Computed values

r²SCAN predicts that an O atom (bonded to 1 Ga and 3 Zn; 2.84 Å from the defect) at interstitial H (charge -1; as H on metal; nearest metals Ga at 1.6 Å, Zn at 1.8 Å, Zn at 2.9 Å, Zn at 3.2 Å and Zn at 3.3 Å) in amorphous InGaZnO₄ (remark: not checked against measurements; a learned potential made the glass; the structure isn't a minimum in HSE06; usually not the lowest form at this charge; without the cell's charged background, about 0.2 eV higher per unit of positive charge; with the core hole its sign may differ) has an initial-state O 1s core-level binding energy shift relative to the O average in the defect-free film of 0.46 eV and a change in the atom's initial-state O 1s binding energy on introducing the defect of 0.00 eV.
HSE06 predicts that a carbon dopant on an oxygen site in monoclinic HfO₂ (O site with 4 Hf ligands, mean bond length 2.20 Å, net spin moment 0 μB when the charge is 0 and 1 μB when it is -1) (remark: one charge is never the lowest (negative U); a lower electronic state was found; such energies were too low in their lab check) has an E_abs for electron photoemission to the conduction band from q = -1 (vertical) of 4.82 eV.
RPBE//rev-vdW-DF2 predicts that the reaction CH3NH* → CH2NH* + H* on Al-terminated RuAl(100) has an energy barrier for the surface reaction from the adsorbed initial state of 1.35 eV.
rev-vdW-DF2 predicts that inward diffusion of O at the Rh(111) surface (the most weakly bound atom of an adsorbed layer of 5.3 O atoms/nm² (3 per cell), with the others left on the surface, from its most stable site on the surface to that up to 2.15 Å deep) (remark: not checked against measurements) has an Ea (overall, without ZPE) of 2.31 eV, a zero-point energy correction to the barrier of 0.01 eV and a rate prefactor ν at 300 °C of 4.4e+12 s⁻¹.
r²SCAN+rVV10 gives the reaction Si-C + H2 → Si-H + H-C of one molecule with one Si-C bond in a-SiOCN containing 11 at.% H (Si₄₀O₄₀N₁₈C₁₀H₁₄ cell) (at one 1.99 Å bond picked for a low transition state, with the attacked Si bonded to 2 O, 1 N and 1 C, and the leaving C to 4 Si at angles of 101°, 109° and 119° to the bond) (remark: the glass is a bond-switching model) a calculated gamma-point energy gap of the simulation cell before exposure to the molecule of 4.68 eV, a calculated Γ-point band gap of the supercell in the pre-reaction complex of 4.71 eV, a calculated Eg(Γ) at the transition state of 4.16 eV and a calculated Γ-point band gap of the product supercell of 4.79 eV.
DD-PBE0 on HSE06 geometries gives a fluorine–vacancy defect pair (F_N–Va_Ga) in wurtzite GaN [P6₃mc, hexagonal] (charge +2, spin 3/2, about Cs symmetry, nucleus: N with 4 Ga at 1.94 to 1.96 Å, 2.98 Å from the atom with the most spin, mean of 2 alike) (remark: a state with opposed spins is lower; the ground state is unsure) a ¹⁴N Fermi contact hyperfine constant of 1.54 MHz, an axial part b of the ¹⁴N hyperfine interaction (A∥ = a_iso + 2b) of 0.88 MHz, a CQ(¹⁴N) of 0.16 MHz and a ∫(ρ↑ − ρ↓) dV over the atom's Voronoi cell of 0.047 electrons.
transition-state theory on r²SCAN+rVV10 (no better than guessing on published processes) gives the initial uptake of bis(cyclopentadienyl)cobalt with no inhibitor on bare Cu(111) surface versus a methylated amorphous SiO₂ surface used to model SiOCH, with 2.8 Si-CH₃ and 1.4 OH per nm² (precursor pressure of 10 Pa) (remark: this method missed its lab check on sticking probabilities; first steps on ideal surfaces, not a film's selectivity; one patch of a glass that a learned potential made; the slab may have a lower form; this approach missed its lab check on selectivity; uptake on Cu(111) may be too high) a log10(R_Cu(111)/R_SiOCH) for uptake at 150 °C of 7.7, a log10(R_Cu(111)/R_SiOCH) for uptake at 250 °C of 6.0 and a log10(R_Cu(111)/R_SiOCH) for uptake at 350 °C of 4.8.
r²SCAN+rVV10 predicts that the reaction N-Si(SiCl3)Cl2* + H → N-Si(SiCl3)Cl* + HCl (ligand's removal by a hydrogen atom; following N-H* + Si2Cl6 → N-Si(SiCl3)Cl2* + HCl; the grafted Si is bonded to one NH of the surface; SiCl3 = trichlorosilyl) on β-Si3N4(0001) with 6.0 NH2 and 6.0 NH per nm² (1.50 nm² cell) (remark: not checked against measurements) has an E_ads of the unreacted molecule (negative = bound) of -0.11 eV, a ΔE_rxn from the separated reactants to the separated products of 0.10 eV, a product-complex energy relative to the separated reactants (products adsorbed, not yet desorbed) of -0.06 eV and an energy needed to release the adsorbed product into the gas phase of 0.15 eV.